tetragonal As2KRu2 (space group I4/mmm) was studied in GGA-PBEsol, where its ω_log equals 12.8 meV and its product λ⟨ω²⟩ of EPC constant and mean square phonon frequency equals 98 meV².